{"compound": "CoNiAl3", "space_group": "P3m1", "method": "rMS-RPBEl", "density of states within about 0.4 eV of the Fermi energy [states/eV per atom]": 0.546}
{"compound": "C₄SiTaTi₂", "space_group": "No. 156", "system": "B substituting for C (next to 3 Si and 1 Ta), 1 out of 16", "method": "DFT-HSE06", "density of states within about 0.4 eV of the Fermi energy [states/eV per atom]": 0.189}
{"compound": "Ge₄MoNb", "space_group": "No. 12", "method": "HISS", "density of states within about 0.4 eV of the Fermi energy [states/eV per atom]": 0.239}
{"compound": "Ge₄Ni₂Zr₃", "space_group": "No. 12", "method": "r2SCAN+SOC", "density of states within about 0.4 eV of the Fermi energy [states/eV per atom]": 0.471}
{"compound": "ordered Ta₀.₉₃₇₅Nb₀.₀₆₂₅", "space_group": "No. 65", "system": "Mo substituting for Ta (site 2 of 7), 1 out of 45", "method": "HSE12s", "density of states within about 0.4 eV of the Fermi energy [states/eV per atom]": 1.103}
{"compound": "AgNi₂PdSc₄", "space_group": "No. 166", "system": "neutral Ni vacancy, 32-site supercell", "method": "r2SCAN+rVV10", "density of states within about 0.4 eV of the Fermi energy [states/eV per atom]": 0.691}
{"compound": "FeMoRh₁₄", "space_group": "No. 123", "system": "Ag substituting for Rh (site 2 of 5), 1 out of 28", "method": "DFT-r2SCAN", "remark": "doubtful", "density of states within about 0.4 eV of the Fermi energy [states/eV per atom]": 1.037, "spin polarization P close to the Fermi level [%]": 1.00, "total spin magnetic moment of the cell [μB]": 6.902, "maximum site-projected spin moment [μB]": 3.427}
{"compound": "VFe2Pd2Pt4", "space_group": "Cm", "method": "DFT-r2SCAN", "remark": "doubtful", "density of states within about 0.4 eV of the Fermi energy [states/eV per atom]": 0.604, "spin polarization P close to the Fermi level [%]": -45.25, "maximum site-projected spin moment [μB]": 3.365, "mixing energy relative to VFe₂Pd₆ and VFe₂Pt₆ in the Fmmm structure [meV/atom]": -11.35}
{"compound": "GaIn₃P₂Sb₂", "space_group": "No. 6", "method": "DFT-r2SCAN", "density of states within about 0.4 eV of the Fermi energy [states/eV per atom]": 0.081}
{"compound": "fluorite-type PtSn₂", "method": "DFT (LDA)", "density of states within about 0.4 eV of the Fermi energy [states/eV per atom]": 0.380}
{"compound": "As₂C₂MnTi₃", "space_group": "No. 156", "method": "r2SCAN+rVV10", "density of states within about 0.4 eV of the Fermi energy [states/eV per atom]": 0.422, "spin polarization P close to the Fermi level [%]": -11.54, "maximum site-projected spin moment [μB]": 2.430}
{"compound": "Ti2In5", "space_group": "P4/mbm", "system": "Zr substituting for Ti, 25% Zr", "method": "BLYP", "density of states within about 0.4 eV of the Fermi energy [states/eV per atom]": 0.737}